Computed values

compound, case, theory, remark, "H_rel (298 K, separated reactants as zero) [kJ/mol]"
encounter complex of RuCl₂(CO)₂ and SiH₂Cl₂ en route to the oxidative-addition product RuH(SiHCl₂)Cl₂(CO)₂ in the gas phase, total electron spin 0, PBE0-D3(BJ)//ωB97X-D3(BJ), not checked against measurements, -61.2
encounter complex in the gas-phase protolytic reaction of HfI₄ with HCOOH yielding Hf(HCOO)I₃ and HI, total electron spin 0, PBE0-D3(BJ)//ωB97X-D3(BJ), not checked against measurements, -66.0
reactant complex of the gas-phase protolysis Ru(Me-amd)2(CO)2 + CH3OH → Ru(Me-amd)(CH3O)(CO)2 + HMe-amd, "singlet; HMe-amd: N,N'-dimethylacetamidine, Me-amd: N,N'-dimethylacetamidinate", r2SCAN-D4//ωB97X-D3(BJ), not checked against measurements, -29.0
reactant complex of the gas-phase ligand exchange SiH2(CH3)(N(CH3)2) + BH3 → SiH3N(CH3)2 + BH2CH3, total electron spin 0, ωB97M-V//ωB97X-D3(BJ), not checked against measurements, -138.4
post-reaction complex of the gas-phase ligand exchange Cu(acac)2 + SiH₂I₂ → Cu(acac)I + SiH₂IOC(CH₃)(CHC(CH₃)(O)), doublet; acac: acetylacetonate, PBE0-D3(BJ)//ωB97X-D3(BJ), not checked against measurements, -75.4
intermediate of the gas-phase oxygen transfer Ru(CO)3 + N2O → RuO(CO)3 + N2, "singlet, in which the incoming O or N is bound to a CO's carbon, off the path", ωB97M-V//ωB97X-D3(BJ), not checked against measurements, -360.3
post-reaction complex of the ligand exchange Mo(CH₃)₂Cl₂ + Al(CH₃)₃ → Mo(CH₃)₃Cl + Al(CH₃)₂Cl in the gas phase, total spin 1, PBE0-D3(BJ)//ωB97X-D3(BJ), not checked against measurements, -103.4
the product complex of the gas-phase silylation Al(CH3)2Cl + Si2Cl6 → Al(SiCl3)(CH3)Cl + SiCl3CH3, singlet, ωB97M-V//ωB97X-D3(BJ), not checked against measurements, -69.0
the product complex of the gas-phase ligand exchange Hf(N(CH3)2)4 + SiH2Cl2 → Hf(N(CH3)2)3Cl + SiH2ClN(CH3)2, singlet, PW6B95-D3(BJ)//ωB97X-D3(BJ), not checked against measurements, -143.0
encounter complex of IrH(PF₃)₃ and NH₃ en route to the oxidative-addition product IrH₂(NH₂)(PF₃)₃ in the gas phase, total electron spin 0, PW6B95-D3(BJ)//ωB97X-D3(BJ), not checked against measurements; strong spin-orbit coupling is left out, -94.9
product complex of the gas-phase ligand exchange Al(CH3)2Cl + Al(N(CH3)2)3 → Al(N(CH3)2)(CH3)Cl + Al(N(CH3)2)2(CH3), total electron spin 0, ωB97M-V//ωB97X-D3(BJ), not checked against measurements, -252.9
reactant complex of the gas-phase abstraction Sc(Me-amd)3 + OH → Sc(CH3NC(CH2)NCH3)(Me-amd)2 + H2O, "doublet; Me-amd: N,N'-dimethylacetamidinate", ωB97M-V//ωB97X-D3(BJ), not checked against measurements, -141.3
the reactant complex of the gas-phase ligand exchange Co(acac)2 + SiH2I2 → Co(acac)I + SiH2IOC(CH3)(CHC(CH3)(O)), quartet; acac: acetylacetonate, PW6B95-D3(BJ)//ωB97X-D3(BJ), not checked against measurements, -30.3
the reactant complex of the gas-phase oxidative addition IrCl3 + SiH2Cl2 → IrH(SiHCl2)Cl3, triplet, PBE0-D3(BJ)//ωB97X-D3(BJ), not checked against measurements; strong spin-orbit coupling is left out, -60.7
the product complex of the gas-phase protolysis MoHCp(CO)3 + N2H4 → MoH(NH2NH)(CO)3 + CpH, singlet, r2SCAN-D4//ωB97X-D3(BJ), not checked against measurements, 80.6
product complex of the gas-phase ligand exchange Ru(Me-amd)2(CO)2 + SiH(CH3)3 → RuH(Me-amd)(CO)2 + Si(CH3)3(N(C(CH3)(NCH3))(CH3)), "singlet; Me-amd: N,N'-dimethylacetamidinate", PW6B95-D3(BJ)//ωB97X-D3(BJ), not checked against measurements, -60.1